First-principles data

| Compound | Space group | Functional | Calculated difference between the direct and fundamental G0W0 band gaps without excitonic effects [eV] |
|---|---|---|---|
| RbB2F7 | C2 | G0W0 from r2SCAN | 0.00 |